DFT results

r2SCAN run on PtPdAgB (R3m), neutral Pt vacancy, 28-atom cell finished: density of states within about 0.4 eV of the Fermi level = 0.225 states/eV per atom